Computed values

r2SCAN on HSE06 geometries run on monoclinic ZrO₂, Nb-Cl pair (Nb_Zr–Cl_O), charge -1, spin 1/2, on the O site with 3 Zr at a mean 2.09 Å, about C1 symmetry, nucleus: Zr with 7 O at 2.11 to 2.31 Å, 3.02 Å from the atom with the most spin (remark: hardly checked against measurements for such a metal; the isotropic part lacks core polarization; in a test radical the isotropic part was over 25% off the all-electron value) finished: ⁹¹Zr anisotropic hyperfine coupling constant b (A∥ = a + 2b) = 1.63 MHz
HSE06 run on ordered Hf₀.₅Zr₀.₅O₂ (Pc, #7), W-Si pair (W_Hf–Si_Hf), polar orthorhombic phase, Hf and Zr in alternate (001) planes, charge 0, spin 1, about C1 symmetry, nucleus: Zr with 7 O at 2.11 to 2.30 Å, 3.36 Å from the atom with the most spin (remark: hardly checked against measurements for such a metal; the isotropic part lacks core polarization) finished: ⁹¹Zr anisotropic hyperfine coupling constant b (A∥ = a + 2b) = -0.50 MHz
PBEsol on HSE06 geometries run on beta-Ga₂O₃ (C2/m, #12), Zr-Ca pair (Zr_Ga–Ca_Ga), charge +1, spin 1/2, on the Ga site with 6 O at a mean 2.00 Å and the Ga site with 6 O at a mean 2.00 Å, about C1 symmetry, nucleus: Zr with 6 O at 1.96 to 2.18 Å, part of the defect, 5.15 Å from the atom with the most spin (remark: the isotropic part lacks core polarization) finished: ⁹¹Zr anisotropic hyperfine coupling constant b (A∥ = a + 2b) = -0.05 MHz
r2SCAN on HSE06 geometries run on monoclinic HfO₂ (P2₁/c, #14), vacancy-Zr pair (Vac_O–Zr_Hf), charge -1, spin 1/2, on the O site with 4 Hf at a mean 2.20 Å, about C1 symmetry, nucleus: Zr with 6 O at 2.12 to 2.28 Å, part of the defect and with the most spin (remark: hardly checked against measurements for such a metal; the orbital term is left out, and may be large; the isotropic part lacks core polarization; in a test radical the isotropic part was over 25% off the all-electron value) finished: ⁹¹Zr anisotropic hyperfine coupling constant b (A∥ = a + 2b) = -10.1 MHz